Simulation summary

| Crystal | Space group | Case | Functional | Remark | Result |
|---|---|---|---|---|---|
| Ga$_7$AlTe$_2$Se$_6$ | P3m1, #156 | -1% uniaxial deformation along [1-100] | rev-vdW-DF2 | - | mean atomic volume 26.2 Å3/atom |
| Cu$_2$HgGeSeS$_2$Te | Cm, #8 | - | BEEF-vdW | - | mean atomic volume 24.3 Å3/atom |
| MoB$_4$ | Immm, #71 | - | PET-OMat-S (machine-learned potential) | - | mean atomic volume 8.6 Å3/atom |
| MoBiF6 | R-3 | - | DFT (PBEsol) | - | effective mass of electrons 0.85 m₀ |
| La$_3$CuZn$_2$CdSi$_2$ | Amm2, #38 | - | DFT (r2SCAN) | - | mean atomic volume 22.3 Å3/atom |
| La3PdNi2 | P4/mmm | - | MACE-MPA-0 (machine-learned potential) | without LO-TO splitting | highest phonon wavenumber at q = 0 (without LO–TO splitting) 92 cm^-1 |
| HgInAsSe | R3m, #160 | - | PET-OMat-S (machine-learned potential) | - | bulk elastic modulus 43 GPa |
| HfNi$_6$Ge$_6$ | P6/mmm, #191 | +1.5% (0001) biaxial strain | HSE12s+SOC | - | DOS within ~0.4 eV of E$_F$ 0.405 states/eV per atom |
| cinnabar (HgS) | - | at 0.5 GPa | DFT (LDA) | - | harmonic average of the effective mass of holes over crystal directions 0.458 m₀ |
| Pb2NaCuS2F2 | P-4m2 | - | HSE12 | - | calculated E$_{gap}$ 2.45 eV |
| NaLiLuSbS$_4$ | P2/m, #10 | - | DFT (PBEsol) | - | mean atomic volume 20.6 Å3/atom |
| SnCd$_3$S$_4$ | Pm, #6 | - | DFT (r2SCAN) | doubtful | effective mass of electrons 0.40 m₀ |
| ZrFeCo$_4$ | F-43m, #216 | (001) in-plane biaxial strain of -3.6%, no out-of-plane cell relaxation | DFT (PBEsol) | - | magnetic moment per atom 1.14 μB/atom |
| GeSb2S4 | I-4m2 | - | DFT (r2SCAN) | - | formation energy per atom -0.16 eV per atom |
| Hf$_2$CAs | P6$_3$/mmc, #194 | +1% (0001) biaxial strain | DFT (r2SCAN) | - | unit-cell edge length a 3.482 Å; c 12.23 Å; calculated density 11.48 g/cm^3; mean nearest-neighbour distance 2.446 Å; minimum distance from Hf to its nearest neighbors 2.356 Å; distance from Hf to its farthest first-shell neighbor 2.356 Å |
| C$_4$H$_5$BrIN$_3$ | P-1, #2 | - | rVV10 | - | shear modulus (VRH average) 5.91 GPa; E$_{Hill}$ 15.62 GPa; Voigt-Reuss-Hill Poisson ratio ν$_{VRH}$ 0.322 |